Computed values

* KLuMn2F8 (I422): PBE+U lattice constant a 5.713 Å, lattice constant c 10.58 Å
* TaNbMo2Al12 (Pmmm), -3% isotropic strain within the (001) plane: r²SCAN density of states within about 0.4 eV of the Fermi level 0.371 states/eV per atom, energy relative to the unstrained cell 32.06 meV/atom, mean in-plane stress, positive in tension -11.68 GPa